Computed values

According to r2SCAN+rVV10, a free-standing 2H-MoS$_{2}$ monolayer containing Cl_S next to V_S in the opposite S sublayer (remark: a lower bound, as the guest's own compounds aren't counted; not checked against measurements) has a formation energy of the neutral defect under Mo-rich conditions, with μ_Cl referenced to Cl$_{2}$ gas of 0.59 eV and a formation energy of the neutral defect under S-rich conditions, with μ_Cl referenced to Cl$_{2}$ gas of 3.37 eV.
At the DFT-HSE06 level, Au substituting for W in free-standing monolayer 2H-WSe$_{2}$ (remark: not checked against measurements) shows a neutral-state formation energy (reference phases: FCC Au, BCC W) of 5.86 eV.
At the r2SCAN+rVV10 level, Rh substituting for W in free-standing monolayer 2H-WS$_{2}$ (remark: not checked against measurements) shows a neutral-state formation energy (reference phases: FCC Rh, BCC W) of 3.79 eV.